Computed values

optB88-vdW//r²SCAN+rVV10 predicts that HfCl4 adsorbed on a full inhibitor layer of butyl(dimethylamino)dimethylsilane (bound by SiMe2(nBu)(NMe2) + H* → SiC6H15* + C2H7N; 2.5 per nm²), less one molecule per cell, on amorphous HfO2 film surface with an areal OH density of 6.7/nm² (surface cell area 1.19 nm²) (remark: not checked against measurements; includes a rearrangement of the surface; one patch of a glass that a learned potential made) has a molecular adsorption energy (negative if bound) of -1.65 eV. transition-state theory on rev-vdW-DF2//r²SCAN+rVV10 gives the reaction C6H5S* + H2 → PhSH + H* at a full inhibitor layer of benzenethiol (bound by PhSH → C6H5S* + ½ H2; 2.8 per nm²) on bare TiN(100) (1.78 nm² cell, gas at 10 Pa) (remark: r2SCAN+rVV10 missed its lab check on layers' densities and losses; other bonds change too; the loss may only thin the layer) a log10 of the net rate per site in s⁻¹, ignoring competing reactions (150 °C) of -16.3, a log10 of the net rate per site in s⁻¹, ignoring competing reactions (250 °C) of -11.6, a log10 of the net rate per site in s⁻¹, ignoring competing reactions (350 °C) of -8.5 and a log10 of the net rate per site in s⁻¹, ignoring competing reactions (450 °C) of -6.3.